First-principles data

| Formula | Space group | Case | Method | Result |
|---|---|---|---|---|
| In2GaAl2P5 | R3m | +3.6% uniaxial strain along [1-100], other dimensions held | DFT (PBEsol) | lowest Γ-point phonon frequency excluding acoustic modes (imaginary reported as negative) 42.90 1/cm |
| Pt<sub>2</sub>SSe<sub>3</sub> | Pm, monoclinic | - | r2SCAN+rVV10 | N(E) within ~0.4 eV of E<sub>F</sub> 0.184 states/eV per atom |